Within transition-state theory on r2SCAN+rVV10, the reaction Ru(tmm)(CO)3 → Ru(tmm)(CO)2* + CO* (Ru(tmm)(CO)3 = tricarbonyl(trimethylenemethane)ruthenium) at a full inhibitor layer of 1,2,4-triazole (bound by triazole → C2H2N3* + ½ H2; 5.4 per nm²) on bare Cu(111) (1.48 nm² cell, gas at 10 Pa) (remark: not checked against measurements; a spectator ligand has slipped on or left its metal; the inhibitors move aside, over an unknown barrier; with estimated vibrations) is found to have a log10 of the prefactor of the reaction from the adsorbed state in s⁻¹ (250 °C) of 12.6 and a log10 of the rate constant of the reaction from the adsorbed state in s⁻¹ (250 °C) of -7.9.

The reaction Hf(NMe2)4 → Hf(NMe2)3* + NMe2* (Hf(NMe2)4 = tetrakis(dimethylamido)hafnium) at a full inhibitor layer of 1-octanethiol (bound by OctSH → C8H17S* + ½ H2; 6.1 per nm²) on clean tungsten (110) surface (1.48 nm² cell, gas at 10 Pa) was studied in transition-state theory on r2SCAN+rVV10 (remark: not checked against measurements; from a constrained structure, not a true saddle; the inhibitors move aside, over an unknown barrier; with estimated vibrations), where its log10 of the prefactor of the reaction from the adsorbed state in s⁻¹ (250 °C) equals 8.2 and its log10 of the rate constant of the reaction from the adsorbed state in s⁻¹ (250 °C) equals -132.6.

Within transition-state theory on r2SCAN+rVV10, the reaction Ru(chd)(CO)3 → Ru(chd)(CO)2* + CO* (Ru(chd)(CO)3 = tricarbonyl(1,3-cyclohexadiene)ruthenium) at a full inhibitor layer of trimethoxy(propyl)silane (bound by Si(nPr)(OMe)3 → SiC5H13O2* + CH3O*; 1.7 per nm²) on clean TiN (100) facet (1.78 nm² cell, gas at 10 Pa) (remark: not checked against measurements; a higher saddle may lie on the way; an unconfirmed saddle; its electronic state is in doubt; with estimated vibrations) is found to have a log10 of the prefactor of the reaction from the adsorbed state in s⁻¹ (250 °C) of 13.1.

The reaction RuO4 → RuO3* + O* at a full inhibitor layer of 1-hexyne (bound by BuCCH → C6H9* + ½ H2; 6.3 per nm²) on clean ruthenium (0001) surface (1.57 nm² cell, gas at 10 Pa) was studied in transition-state theory on r2SCAN+rVV10 (remark: not checked against measurements; a higher saddle may lie on the way; from a constrained structure, not a true saddle; the adsorbed precursor is ionized, so this holds only at about one per cell; the top may be a constrained point on the way into the layer; the top of the way in, as none of the reaction's own was located; with estimated vibrations), where its log10 of the prefactor of the reaction from the adsorbed state in s⁻¹ (250 °C) equals 12.1 and its log10 of the rate constant of the reaction from the adsorbed state in s⁻¹ (250 °C) equals -14.6.

The reaction O-H* + HfCl4 → O-HfCl3* + HCl at a full inhibitor layer of benzoic acid (bound by PhCOOH + OH* → C7H5O2* + H2O; 5.0 per nm²) on a-HfO2 with a surface OH coverage of 6.7 per nm² (1.19 nm² cell, gas at 10 Pa) was studied in transition-state theory on r2SCAN+rVV10 (remark: not checked against measurements; from a constrained structure, not a true saddle; one patch of a glass that a learned potential made; with estimated vibrations), where its log10 of the prefactor of the reaction from the adsorbed state in s⁻¹ (250 °C) equals 11.4 and its log10 of the rate constant of the reaction from the adsorbed state in s⁻¹ (250 °C) equals -25.1.